the gas-phase reaction Sc(OEt)3 → Sc(OH)(OEt)2 + C2H4 by PBE0-D3(BJ) -> modulus of the imaginary harmonic frequency of the transition structure 1759 cm-1, transition-state C-H bond length (bond being broken) 1.522 angstrom, transition-state O-C bond length (bond being broken) 1.725 angstrom, O-H distance of the forming bond at the TS 1.163 angstrom